* rhombohedral Ni3Zn3Ge [#166]: r2SCAN meta-GGA Ni–Ge nearest-neighbor distance 2.44 Å, Ni–Zn nearest-neighbor distance 2.44 Å
* rhombohedral Mn2Pd4AlSn [#166]: r2SCAN meta-GGA Pd–Al nearest-neighbor distance 2.59 Å, Mn–Pd nearest-neighbor distance 2.63 Å, Pd–Sn nearest-neighbor distance 2.76 Å